Calculated properties

A neutral Zr vacancy in C15 ZrMo2 (space group Fd-3m) (24-atom cell) was studied in DFT-r2SCAN, where its average outward breathing displacement of the defect's nearest neighbours equals -0.012 angstrom and its greatest distance moved by any host atom equals 0.018 angstrom.
Al_{i}⁰ in ordered In0.75Al0.25P0.5As0.5 (space group P3m1) (periodic cell with 32 atoms) was studied in sX-LDA (remark: doubtful), where its net spin magnetisation per cell equals 0.000 μB and its maximum atom-resolved spin moment equals 0.000 μB.
Va_{Rh}⁰ in RhPd7 (space group Fm-3m) (periodic cell with 32 atoms) was studied in DFT-PBEsol, where its electronic density of states near the Fermi level (within about 0.4 eV) equals 1.730 states/eV per atom.
Nb2Co2Al (space group C2/m) was studied in optB88-vdW, where its electronic density of states near the Fermi level (within about 0.4 eV) equals 1.017 states/eV per atom.
Within DFT-HSE06, the (10-10) surface of RuRh (space group P-3m1) (9.3 Å film) is found to have a calculated bandgap energy of 0.00 eV.
the Ca2VO4 (010) surface (space group Pbam) (thickness t = 13.7 Å) was studied in DFT-HSE06, where its maximum atom-resolved spin moment equals 0.851 μB.
Within DFT-r2SCAN, B substituting for Si in MgSiO3 post-perovskite (space group Cmcm) (1 in 12) is found to have a cell length a of 2.684 angstrom, a lattice constant b of 9.141 angstrom, a lattice parameter c of 6.702 angstrom, an average distance from the dopant site to its 6 nearest neighbors of 1.961 angstrom and a per-atom volume change ΔV/V0 of 1.201 %.
Va_{Sc}⁰ (14-fold site) in Sc5Si2As (space group Fmmm) (periodic cell with 32 atoms) was studied in DFT-PBEsol (remark: doubtful: it relaxed to a cell whose proportions differ from the given one's by over 8%), where its electronic density of states near the Fermi level (within about 0.4 eV) equals 1.064 states/eV per atom.
Al_{C} (site 1 of 2) in Y2C3N6 (space group C2/m) (substituted fraction x = 1/9) was studied in DFT-HSE06, where its ΔE_sub equals 1.99 eV.
Ir2InO6 (space group P-31m) was studied in HISS, where its calculated bandgap energy equals 0.00 eV.
Within DFT-r2SCAN, the (100) surface of GdZnAsO (space group P4/nmm) (7.9 Å film) is found to have an E_vac − E_CBM of 2.54 eV.
Within HSE06+D3(BJ), AgC2S2O6F6 (space group P-1) (remark: doubtful: it includes the strain energy of another functional's geometry) is found to have an E_f of -1.30 eV/atom.
Within DFT-r2SCAN, Cd_{Al} in ordered In0.75Al0.25As0.25Sb0.75 (space group Pmm2) (substituted fraction x = 1/4) (remark: doubtful) is found to have a ΔE_sub of 0.48 eV.
Te_{Cd}⁰ (site 3 of 4) in Cd4Zn2S5Te (space group Cm) (24-atom cell, chemical potentials of the pure elements) was studied in vdW-DF2 (remark: doubtful: it includes the strain energy of another functional's geometry), where its defect formation energy equals 3.26 eV.
Within DFT-r2SCAN, PbGe4O9 (space group P-6c2) is found to have a calculated bandgap energy of 3.83 eV.
Within r2SCAN+D3(BJ), a sheet of AsSeCl (space group P3m1) (1 layer) is found to have an avg. NN distance rNN of 2.622 angstrom, a thickness between the outermost atoms of 3.089 angstrom and a cell length a of 3.703 angstrom.